First-principles data

Within DFT-PBEsol, TiV₂CN₂ (space group P3̄m1) is found to have a volume per atom of 8.8 A^3/atom. Within MACE-MPA-0 (machine-learned potential), NaSbSe₂ (space group R3̄m) (remark: without LO-TO splitting) is found to have a maximum zone-center phonon frequency (no LO-TO splitting) of 194 1/cm.